Computed values

Within PBE, cubic MoS$_3$ (space group Pm-3m) is found to have a total density of states (TDOS) at E$_F$ of 0.746 states/eV per atom and an avg. Fermi velocity v$_F$ of 5.200 10⁵ m/s.
Within RPBE, simple cubic Sn (at a pressure of 0.5 GPa) is found to have a total density of states (TDOS) at E$_F$ of 0.604 states/eV per atom, a G$_H$ of 12.39 GPa, a Young's modulus E in the Hill approximation of 34.15 GPa, an elastic stiffness constant C$_{11}$ of 108.1 GPa, an elastic stiffness constant C$_{12}$ of 15.73 GPa and an elastic stiffness constant C$_{44}$ of 2.87 GPa. Measurements on Sn (I41/amd) at ambient pressure find a shear modulus of 18.4 GPa (cast) and a Young's modulus of 49.9 GPa (cast).